Simulation summary

PBEsol on r²SCAN geometries run on TiC (space group No. 225), Mn solute, rich limits from the elemental reference phases or the onset of spontaneous vacancy formation, neglecting secondary compound phases (remark: the same calculation in r2SCAN missed its lab check; this route is in doubt) finished: equilibrium activation energy of diffusion by C vacancies, from its most stable site (Ti-rich) = 4.29 eV, equilibrium activation energy of diffusion by C vacancies, from its most stable site (C-rich) = 6.30 eV
r2SCAN run on WC (space group No. 187), Ru solute, rich limits from the elemental reference phases or the onset of spontaneous vacancy formation, neglecting secondary compound phases (remark: this method missed its lab check; this route is in doubt) finished: equilibrium activation energy of diffusion by C vacancies, from its most stable site (W-rich) = 10.99 eV, equilibrium activation energy of diffusion by C vacancies, from its most stable site (C-rich) = 12.37 eV
RPBE on r²SCAN geometries run on TaC (space group No. 225), Ge solute, rich limits from the elemental reference phases or the onset of spontaneous vacancy formation, neglecting secondary compound phases (remark: the same calculation in r2SCAN missed its lab check) finished: equilibrium activation energy of diffusion by C vacancies, from its most stable site (Ta-rich) = 3.92 eV, equilibrium activation energy of diffusion by C vacancies, from its most stable site (C-rich) = 5.17 eV
PBEsol on r²SCAN geometries run on HfC (space group Fm-3m), dissolved Cu, rich limits set by the pure elements or spontaneous vacancies, ignoring other compounds (remark: the same calculation in r2SCAN missed its lab check) finished: equilibrium activation energy of diffusion by C vacancies, from its most stable site (Hf-rich) = 3.19 eV, equilibrium activation energy of diffusion by C vacancies, from its most stable site (C-rich) = 4.41 eV